RPBE ΔSCF on r2SCAN+rVV10 geometries gives a surface Ta atom (bonded to 5 N, and to F and C of the adsorbate; 0.1 Å below the adsorbate-free surface's top heavy atom) beside reacted hexafluorobutadiene (split into C4F2 (on N and Ta) and 4 × F (on Ta)) on bare cubic TaN(100), distorted (coverage 0.65 per nm²) (remark: its lab check passed, but had no case like this; the thin slab distorts; the surface is metastable, as it has a lower form; the slab is probably too thin, so it may be 0.4 eV off; its calibration, in a metal, may not carry over; other products may be lower) a core-level Ta 4f7/2 binding energy (from the Fermi level, calibrated to one measured line) of 24.80 eV.